Calculated properties

formula & space group & method & bulk modulus [GPa] & observed \\
\hline
Zr (zirconium) & P6$_3$/mmc & DFT-r2SCAN & 90 & Zr (hcp, P63/mmc): bulk modulus = 89.8 GPa (polycrystal, 298 K) \\
Ni$_{10}$Cu$_2$Zn$_4$N$_3$ & I4/mmm & DFT-r2SCAN & 200 & - \\
Ca4ScSn3 & I4/mcm & DFT-r2SCAN & 41 & - \\
MoSi$_2$ (moly disilicide) & Pnma & DFT-r2SCAN & 204 & MoSi2 (I4/mmm): bulk modulus = 210 GPa \\